Simulation summary

PET-OMat-S (machine-learned potential) predicts that a Vac_Ca⁰ center in rhombohedral AuPd₃Ca₂ in R-3m (24-atom supercell, referenced to the pure elements) has a ΔEf of 1.84 eV.
SevenNet-0 (machine-learned potential) gives a Vac_Rb⁰ center in tetragonal K₂RbCsOI₂ in I4mm (35-atom supercell, referenced to the pure elements) a ΔEf of 1.69 eV.
DFT-r2SCAN gives an Y_Sb⁰ center in monoclinic YK₂SbS₄ in P2/m (32-atom supercell, referenced to the pure elements) a ΔEf of -5.63 eV.
MS-B86bl predicts that a Vac_Ga⁰ center (site 3 of 3) in tetragonal Ga₄Au₃PdY₂ in P-4m2 (30-atom supercell, referenced to the pure elements) (remark: doubtful: it includes the strain energy of another functional's geometry) has a ΔEf of 1.63 eV.
DFT-PBEsol predicts that a neutral Pt-on-Co antisite in FeCo2PtNi4 in P4mm (32-atom cell, from the pure elements) has a ΔEf of -0.06 eV.
PET-OMAD-S (machine-learned potential) gives a Nb_Se⁰ center in cubic InNb₄Te₄Se₄ in F-43m (52-atom supercell, referenced to the pure elements) a ΔEf of 4.23 eV.
DFT-PBEsol predicts that a Vac_Y⁰ center (next to 3 Pt and 3 Se) in rhombohedral Pt₃Y₈PSe₄ in R-3m (32-atom supercell, referenced to the pure elements) has a ΔEf of 2.73 eV.
DFT-HSE06 predicts that a Ge_Te⁰ center (site 1 of 5) in monoclinic Ge₈S₃Te₅ in Pm (32-atom supercell, referenced to the pure elements) (remark: doubtful: it includes the strain energy of another functional's geometry) has a ΔEf of 1.34 eV.
DFT-PBEsol gives a Vac_Si⁰ center (site 2 of 2) in tetragonal Y₈Si₅As in I-4 (28-atom supercell, referenced to the pure elements) a ΔEf of 2.66 eV.
r2SCAN+rVV10 gives a Vac_Br⁰ center (site 3 of 4) in orthorhombic MoBr₃ in Pmmn (Br-rich case, periodic cell with 32 atoms) (remark: doubtful: it includes the strain energy of another functional's geometry) a ΔEf of 3.44 eV.
r2SCAN+D3(BJ) predicts that a Liᵢ⁰ center in orthorhombic V₃O₇ in Pmmn (V-rich case, periodic cell with 40 atoms) (remark: doubtful: it includes the strain energy of another functional's geometry) has a ΔEf of -3.20 eV.
rev-vdW-DF2 gives a neutral I interstitial in HfI3 in P-31m (24-atom cell, I-rich) a ΔEf of 0.69 eV.
DFT-HSE06 gives a Vac_Cu⁰ center in tetragonal AlCuPt₂ in I4/mmm (32-atom supercell, referenced to the pure elements) (remark: doubtful: it includes the strain energy of another functional's geometry) a ΔEf of 0.92 eV.
DFT-HSE06 gives a Ge_Ag⁰ center in tetragonal AgY₂Ge₂ in P4/mbm (30-atom supercell, referenced to the pure elements) (remark: doubtful: it includes the strain energy of another functional's geometry) a ΔEf of 0.06 eV.
DFT-HSE06 gives a Vac_Ru⁰ center (site 2 of 2) in orthorhombic Al₆Rh₂CoRu₃ in Cmmm (36-atom supercell, referenced to the pure elements) (remark: doubtful: it includes the strain energy of another functional's geometry) a ΔEf of 2.38 eV.
SCAN gives a Vac_Pd⁰ center in tetragonal PdCeSb₂ in P4/nmm (32-atom supercell, referenced to the pure elements) (remark: doubtful: it includes the strain energy of another functional's geometry) a ΔEf of 0.97 eV.